optB88-vdW//rev-vdW-DF2 run on Ni(CH3N(CH2)CH2CH2N(CH3)CH3) adsorbed on Al-terminated NiAl(100) (remark: the same calculation in rev-vdW-DF2 missed its lab check) finished: ΔE_form (ref. Ni(s), CH4(g), NH3(g), H2(g)) = 3.13 eV
r2SCAN+rVV10//rev-vdW-DF2 run on OOH(ads) on Ru(0001) with an initial EtCp coverage of 1.9 per nm², in-plane cell area 1.59 nm² (remark: the same calculation in rev-vdW-DF2 missed its lab check on clean surfaces; an adsorbed state may be short-lived) finished: energy of formation from H2O(g) and H2(g) = 2.76 eV
RPBE//rev-vdW-DF2 run on Rh(100) with adsorbed CH2C(O)CHCCCH (remark: the same calculation in rev-vdW-DF2 missed its lab check) finished: ΔE_form with CH4, H2O and H2 gases as the energy reference = 8.37 eV
rev-vdW-DF2 run on Al(C2H5)Cp adsorbed on Al/Cu-terminated θ-CuAl2(101) (remark: this method missed its lab check) finished: E_form (ref. Al(s), CH4(g), H2(g)) = 6.18 eV